Simulation summary

compound & space group & method & alloy formation enthalpy from the P-4m2 parent compounds CsLi2Br3 and CsLi2Cl3 [meV per atom] \\
\hline
Cs2Li4Br3Cl3 & I222 & LAK & 5.561 \\